Calculated properties

Compound  Theory  Shortest distance to an Pt atom at the transition state of the lowest-barrier hop [Å]  Height h at the TS of the most favorable hop, above the top atom of the clean surface [Å]  q_Bader at the saddle point of the easiest hop [e]  Magnitude of the Hirshfeld atomic spin population N↑ − N↓ of the adatom at the easiest hop's saddle point [μB]
lone Ni ad-atom on Pt(100)  r2SCAN+rVV10  2.36  1.82  0.51  1.39